r2SCAN with HSE06 band edges gives substitutional Gd on the Al site (GdAl) in ordered In0.25Al0.75As in P-43m, #215 (an ordered alloy, in the growth that favours it most, with chemical potentials relative to the elements of -2.83 eV for Gd and -0.47 eV for Al) (remark: the defect may not keep this charge in a larger cell; the guest's 4f shell is frozen; not checked against measurements) a ΔE_f(q = +1) with the Fermi energy at the VBM of 2.38 eV, a ΔE_f(q = -1) with the Fermi energy at the VBM of 4.46 eV and a ΔE_f(q = -2) with the Fermi energy at the VBM of 7.19 eV.
r2SCAN+rVV10 with HSE06 band edges predicts that interstitial Mn in GaAlSb2 in P-4m2 (an ordered alloy, in the growth that favours it most, with chemical potentials relative to the elements of -0.45 eV for Mn) (remark: a lower state may be missing; not checked against measurements) has a ΔE_f(q = +2) with the Fermi energy at the VBM of 0.87 eV, a ΔE_f(q = +1) with the Fermi energy at the VBM of 1.37 eV, a ΔE_f(q = -1) with the Fermi energy at the VBM of 4.00 eV, a ΔE_f(q = -2) with the Fermi energy at the VBM of 5.55 eV and a formation energy ΔE_f with the Fermi level at the center of the bandgap of 1.92 eV.
r2SCAN with HSE06 band edges gives substitutional Al on the Sn site (AlSn) in Zn2SnO4 in P4122, #91 (in the growth that favours it most, with chemical potentials relative to the elements of -6.85 eV for Al and -3.41 eV for Sn) (remark: not checked against measurements) a ΔE_f(q = +1) with the Fermi energy at the VBM of 1.29 eV, a ΔE_f(q = 0) with the Fermi energy at the VBM of 1.82 eV, a ΔE_f(q = -1) with the Fermi energy at the VBM of 3.08 eV and a formation energy ΔE_f with the Fermi level at the center of the bandgap of 1.44 eV.
r2SCAN with HSE06 band edges predicts that Be on La's site in rhombohedral LaAlO3 in R-3c (in the growth that favours it most, with chemical potentials relative to the elements of -4.85 eV for Be and -8.07 eV for La) (remark: not checked against measurements) has a ΔE_f(q = +1) with the Fermi energy at the VBM of 3.79 eV, a ΔE_f(q = -1) with the Fermi energy at the VBM of 4.88 eV and a formation energy ΔE_f with the Fermi level at the center of the bandgap of 2.22 eV.